First-principles data

## short-circuited V(111)/Hf0.5Zr0.5O2(001)/V(111) capacitor with a polar Pca2_1 film, 8 cation layers thick, ordered alloy, bcc V strained to match the film, abrupt interfaces, single domain, polarization referenced to cubic fluorite
r²SCAN+rVV10 results
remark: not checked against measurements
lowest eigenvalue of the in-plane strain tensor of the electrode matched to the film (tension positive): -1.3 %
major principal strain imposed on the electrode to fit the film (positive in tension): 4.4 %

## SrNbO3(001)/wz-GaN(0001)/SrNbO3(001) heterostructure in short circuit with NbO2 electrode termination at both interfaces, N = 8 cation layers, cubic (Pm-3m) perovskite SrNbO3 electrodes in-plane strained to the film, one domain
r²SCAN+rVV10 results
remark: not checked against measurements
lowest eigenvalue of the in-plane strain tensor of the electrode matched to the film (tension positive): -3.2 %
major principal strain imposed on the electrode to fit the film (positive in tension): 0.6 %